CaNiCuP2 [I-4m2] | r²SCAN | energy of formation -0.8 eV per atom
BaSr2OsO6(O2) [P2/m] | r²SCAN | energy of formation -2.1 eV per atom
SrMgAu4Sn2 [R-3m, #166] | r²SCAN | energy of formation -0.5 eV per atom
LaMgSn [Pnma] | r²SCAN | energy of formation -0.7 eV per atom
YAu3Zn2 [P63/mmc, #194] | r²SCAN | energy of formation -0.6 eV per atom
Rb2BaSn2Te4 [C2/m, #12] | r²SCAN+rVV10 | energy of formation -1.0 eV per atom
SrScAg2 [P4/mmm, #123] | r²SCAN | energy of formation -0.2 eV per atom
BaAg3In2 [Cmcm, #63] | r²SCAN | energy of formation -0.3 eV per atom
MgPd8As2 [Cm, #8] | r²SCAN | energy of formation -0.4 eV per atom
Tl-2212 (Tl2Ba2CaCu2O8) | r²SCAN | energy of formation -1.7 eV per atom
VWRhPt [Pmmm, #47] | r²SCAN | energy of formation -0.4 eV per atom
K2PdPuO6 [I4/mmm, #139] | r²SCAN | energy of formation -1.8 eV per atom
AsSe5 [Cm, #8] | r²SCAN+rVV10 | energy of formation 0.0 eV per atom
BaCO3 [C2/m, #12] | r²SCAN | energy of formation -2.4 eV per atom [experiment: BaCO3 (Pnma): formation enthalpy = -1218.8 kJ/mol (298 K)]
UCoGe [P63/mmc] | r²SCAN | energy of formation -0.4 eV per atom
Ba2CaNpS6 [P21/c, #14] | r²SCAN+rVV10 | energy of formation -2.0 eV per atom
Ba3Sr [P4/mmm] | r²SCAN | energy of formation 0.0 eV per atom
K2SrOsO6 [I4/m, #87] | r²SCAN | energy of formation -1.8 eV per atom
LaMg4Co [Pmma] | r²SCAN | energy of formation 0.0 eV per atom
LaY2Cu2 [P4/mbm] | r²SCAN | energy of formation -0.1 eV per atom
Ba2Bi2CuZnF14 [C2/c, #15] | r²SCAN+U | energy of formation -3.0 eV per atom
Ag2Fe(BO3)2 [P-1, #2] | r²SCAN+U | energy of formation -1.6 eV per atom
La6PtSe5 [C2/m] | r²SCAN+rVV10 | energy of formation -2.1 eV per atom
Y2Cu7Zn3 [P2/m, #10] | r²SCAN | energy of formation -0.3 eV per atom